{"formula": "bare Ru(0001) versus α-cristobalite SiO2(101) with 4.9 Si-H per nm²", "case": "initial uptake of (1-ethyl-1,4-cyclohexadiene)(ethylbenzene)ruthenium with no inhibitor, precursor at 10 Pa", "xc": "transition-state theory on rev-vdW-DF2//r2SCAN+rVV10 (no better than guessing on published processes)", "remark": "this method missed its lab check on sticking probabilities; first steps on ideal surfaces, not a film's selectivity; the limits are for a further step that takes 1 s or no time; this approach missed its lab check on selectivity; uptake on H-terminated cristobalite is rough; uptake on Ru(0001) may be too high", "lower-bound estimate of lg[R(Ru(0001))/R(H-terminated cristobalite)], T = 150 °C": 16.1, "upper-bound log10 uptake-rate ratio, Ru(0001) to H-terminated cristobalite, at 150 °C": 17.2}